DFT results

optB88-vdW predicts that the (001) surface of Cs2PdH2 (Pnnm) (8.1 Å film) has a VBM depth below vacuum of 3.1 eV.

HSE12s gives the (010) face of indium zirconium fluoride (In$_{2}$ZrF$_{6}$) (C2/m) (t$_{film}$ = 11.6 Å) a VBM depth below vacuum of 7.0 eV.